Calculated properties

compound  system  functional  remark  mean optical permittivity
polar orthorhombic (Pca21) ZrO2 with Zn on 3.12% of the cation sites and Mo on 3.12% of the cation sites  stress-free, one quasi-random Zr30ZnMoO64 cell  LDA  not checked against measurements  5.66
ZrO2 in the tetragonal P42/nmc phase with 6.25% cerium substitution on the cation sublattice  σ = 0, single SQS configuration, Zr30Ce2O64  PBEsol  not checked against measurements  5.75
P42/nmc-phase Hf0.75Zr0.25O2 whose cation sites are 6.25% Sr and whose O sites are 3.12% vacant, the vacancies compensating the dopant  σ = 0, single SQS configuration, Hf23Zr7Sr2O62  LDA  not checked against measurements; the tetragonal cell is distorted, and is tetragonal only on average  5.13
Hf0.5Zr0.5O2, tetragonal, S.G. P42/nmc, cation sites 12.5% Lu and 12.5% Nb  σ = 0, single SQS configuration, Hf12Zr12Lu4Nb4O64  PBEsol  not checked against measurements  5.43
ZrO2:(Ba,Nb) in the polar Pca2₁ phase, on 3.12% and 6.25% of cation sites respectively  σ = 0, single SQS configuration, Zr29Nb2BaO64  r2SCAN+rVV10  not checked against measurements  5.15
monoclinic (P21/c) HfO2 with Sn on 12.5% of the cation sites  stress-free, one quasi-random Hf28Sn4O64 cell  PBEsol  not checked against measurements  4.96
lanthanum–aluminum co-doped tetragonal Hf0.5Zr0.5O2 (P42/nmc), on 6.25% and 6.25% of cation sites respectively, with 3.12% of O sites vacant as compensation  σ = 0, single SQS configuration, Hf14Zr14La2Al2O62  LDA  not checked against measurements; the tetragonal cell is distorted, and is tetragonal only on average  5.19
P42/nmc-phase ZrO2 whose cation sites are 12.5% Er and whose O sites are 3.12% vacant, the vacancies compensating the dopant  σ = 0, single SQS configuration, Zr28Er4O62  r2SCAN  not checked against measurements  4.94
P21/c monoclinic phase of HfO2 with Mn dopants at 6.25% of cation sites and charge-neutralizing O vacancies at 3.12% of sites  σ = 0, single SQS configuration, Hf30Mn2O62  r2SCAN  not checked against measurements  4.51
polar orthorhombic (Pca21) ZrO2 with Mn on 9.38% of the cation sites and compensating vacancies on 4.69% of the O sites  σ = 0, single SQS configuration, Zr29Mn3O61  PBEsol  not checked against measurements; a more distorted form of the stress-free polar phase is lower  5.57
polar orthorhombic (Pca21) HfO2 with Al on 6.25% of the cation sites and F on 3.12% of the anion sites  stress-free, one quasi-random Hf30Al2O62F2 cell  r2SCAN  not checked against measurements  4.56
vacancy-compensated Al-doped Pca2₁ ZrO2 (Al on 6.25% of cation sites, vacancies on 1.56% of O sites) with the dopants filling adjacent cation planes normal to b in turn  Zr30Al2O63 supercell, cell shape and volume relaxed to zero stress  LDA  not checked against measurements  5.34
P21/c monoclinic phase of ZrO2 with K dopants at 6.25% of cation sites and charge-neutralizing O vacancies at 4.69% of sites  σ = 0, single SQS configuration, Zr30K2O61  r2SCAN  not checked against measurements  4.69
tetragonal ZrO2 (P42/nmc)  pinned to the (111) surface mesh of the polar phase at +2% biaxial strain, own lowest-energy film orientation  PBEsol  not checked against measurements  5.53
ZrO2:(Gd,Nb) in the polar Pca2₁ phase, on 3.12% and 3.12% of cation sites respectively  σ = 0, single SQS configuration, Zr30GdNbO64  HSE06  not checked against measurements  4.70
Si-doped o-ZrO2 (Pca2₁) at 6.25% of the cation sites, with the dopants layered in successive adjacent cation planes perpendicular to b  Zr30Si2O64 supercell, cell shape and volume relaxed to zero stress  PBEsol  not checked against measurements  5.40
ZrO2 in the tetragonal P42/nmc phase with 6.25% titanium substitution on the cation sublattice  σ = 0, single SQS configuration, Zr30Ti2O64  LDA  not checked against measurements; the cell is held, and may deform if free  5.68
P21/c monoclinic phase of Hf0.5Zr0.5O2 with Yb dopants at 6.25% of cation sites and charge-neutralizing O vacancies at 1.56% of sites  σ = 0, single SQS configuration, Hf15Zr15Yb2O63  HSE06  not checked against measurements  4.33
ZrO2:(Sc,Ta) in the polar Pca2₁ phase, on 6.25% and 6.25% of cation sites respectively  σ = 0, single SQS configuration, Zr28Sc2Ta2O64  r2SCAN  not checked against measurements  5.06
Hf0.5Zr0.5O2 in the polar orthorhombic Pca2_1 structure with Gd replacing 12.5% and Ce replacing 6.25% of the cations, charge-balanced by vacancies on 3.12% of the O sites  σ = 0, single SQS configuration, Hf13Zr13Gd4Ce2O62  HSE06  not checked against measurements; the polar phase is strongly distorted; a more distorted form of the stress-free polar phase is lower  4.51
tetragonal ZrO2 in P42/nmc with Ce on 12.5% of cation sites, dopants filling adjacent cation planes in sequence, normal to c of the polar phase  Zr28Ce4O64 supercell, cell shape and volume relaxed to zero stress  HSE06  not checked against measurements  4.86
yttrium and silicon co-doped monoclinic ZrO2 (P21/c) on 6.25% and 3.12% of cation sites respectively, with 1.56% of O sites vacant for charge compensation  σ = 0, single SQS configuration, Zr29Y2SiO63  PBEsol  not checked against measurements  5.12
Hf0.5Zr0.5O2 in the tetragonal P42/nmc phase with 37.5% cerium substitution on the cation sublattice  σ = 0, single SQS configuration, Ce12Hf10Zr10O64  PBEsol  not checked against measurements  6.38
tetragonal (P42/nmc) ZrO2 with Sr on 3.12% of the cation sites and W on 3.12% of the cation sites  stress-free, one quasi-random Zr30SrWO64 cell  r2SCAN+rVV10  not checked against measurements  5.07